Simulation summary

formula & system & functional & remark & electronic reaction energy [eV] & reaction free energy with each gas at 1 bar (200 °C) [eV] & reaction free energy with each gas at 1 bar (300 °C) [eV] & reaction free energy with each gas at 1 bar (400 °C) [eV] \\
\hline
reaction Ru(acac)3(g) → Ru(s) + 15/4 C2H4(g) + 6 CO(g) + 3/2 CH4(g) & acac: acetylacetonate & rev-vdW-DF2 & this method missed its lab check, putting depositions too far uphill & 8.27 & -0.28 & -1.89 & -3.47 \\
overall ALD reaction MoO$_{2}$I$_{2}$(g) + 3 HCOOH(g) → Mo(s) + 3 CO$_{2}$(g) + 2 H$_{2}$O(g) + 2 HI(g) & - & r2SCAN+rVV10//rev-vdW-DF2 & this method missed its lab check, putting depositions too far uphill & 0.62 & -1.36 & -1.72 & -2.08 \\
the reaction Rh(EtCp)(cod)(g) + 15 HCOOH(g) → Rh(s) + 30 CO(g) + 51/2 H2(g) & cod: 1,5-cyclooctadiene & r2SCAN+rVV10//rev-vdW-DF2 & this method missed its lab check, putting depositions too far uphill & 41.46 & 8.45 & 2.96 & -2.57 \\